Simulation summary

We ran PBEsol on Rh4Ni [I4/m] (at 10 GPa) and found that its density of states within about 0.2 eV of the Fermi energy is 1.412 states/eV per atom.
We ran WC+SOC on β-Sn [I41/amd] (+1.6% biaxial strain in the (100) plane) and found that its density of states within about 0.2 eV of the Fermi energy is 0.491 states/eV per atom and its ⟨v_F⟩ is 12.02 10⁵ m/s.